DFT results

r2SCAN run on TlCdAsTe3 (#7) finished: magnetic moment per atom = 0.00 μ_B/atom
r2SCAN run on ordered TaSe0.5S1.5 (#164) finished: formation enthalpy = -1.11 eV/atom
a learned potential, harmonic, on a structure that the potential relaxed and DFT didn't run on TlCuS (P4/nmm), element: Cu finished: MLIP-predicted lowest ω_opt(Γ) (< 0 if imaginary) = 36 cm^-1, highest zone-centre mode wavenumber from an ML force field neglecting LO/TO splitting = 270 cm^-1, minimum phonon frequency over cell-doubling q-points with a machine-learned interatomic potential (negative values denote imaginary frequencies) = 21 cm^-1, largest imaginary phonon frequency from a machine-learning potential (given as negative, 0 if none) = 0 cm^-1, maximum phonon frequency (machine-learning potential) = 271 cm^-1, average vibrational frequency calculated with a machine-learned force field = 116 cm^-1
r2SCAN+rVV10 run on Y2O2(O2) (#12), gap: HSE06, wavelength: 589, thickness: 500 finished: computed Kane parameter E_p for the transition across the lowest direct bandgap = 0.06 eV
r2SCAN+rVV10 run on ordered KSn0.5Ge0.5H3 (#26) finished: maximum n⁷p²/(ρv) for Brillouin scattering = 1469 10⁻⁹ m² s/kg, pressure derivative of the average refractive index (dn/dP) = 67.03 10⁻³ per GPa, max. stress optical coefficient (SOC) = 36.8 per TPa, maximum acousto-optic figure of merit M_2 for longitudinal waves = 108.62 10⁻¹⁵ s³/kg
r2SCAN with independent particles and HSE06's gap, at 589 nm run on Hg3Ge3Si5O17 (#5) finished: birefringence Δn at 589 nm for a photon energy below the direct gap = 0.608, real part of the refractive index at 589 nm (provided the direct gap exceeds the photon energy) = 2.04
PBEsol run on Li4Al4Si3 (#71), wavelength: 300, thickness: 10 finished: CIE 1976 a,b chroma = 1, solar absorptance α_s (flat surface) = 31 %, luminous transmittance in daylight (10 nm film) = 17 %, photon-energy span of the hyperbolic band = 0.00 eV, ΔR between polarizations at 300 nm = 12 points
scattering in proportion to the density of states in r2SCAN with spin-orbit coupling run on NdZnSbO (#129), temperature: 600 finished: Seebeck coefficient S at 600 K and zero doping for a scattering rate proportional to the density of states = -208 μV K⁻¹
PET-MAD, harmonic (on a structure that the potential relaxed and DFT didn't) run on BaAlGe (#194) finished: MLIP-predicted lowest ω_opt(Γ) (< 0 if imaginary) = 27 cm^-1, highest zone-centre mode wavenumber from an ML force field neglecting LO/TO splitting = 341 cm^-1, minimum phonon frequency over cell-doubling q-points with a machine-learned interatomic potential (negative values denote imaginary frequencies) = 40 cm^-1, largest imaginary phonon frequency from a machine-learning potential (given as negative, 0 if none) = 0 cm^-1, maximum phonon frequency (machine-learning potential) = 341 cm^-1, average vibrational frequency calculated with a machine-learned force field = 148 cm^-1
r2SCAN, from the elastic constants run on YNb3O6 (#189) finished: longitudinal sound velocity v_l (polycrystalline average) = 7.16 km s⁻¹, polycrystalline shear wave velocity v_s = 4.12 km s⁻¹, θ_D from the elastic constants C_ij = 573 K
r2SCAN+rVV10 run on Pd5CdAs (P4/mmm) finished: photon-energy span of the hyperbolic band = 0.00 eV, CIE 1976 a,b chroma = 3, L* = 82, CIELAB a* = -1, b* = 2, lowest plasma energy ħω_p over all polarisations = 4.72 eV
HSE06 run on MgTiO(PO4)F (#19) finished: computed minimum direct band gap = 4.60 eV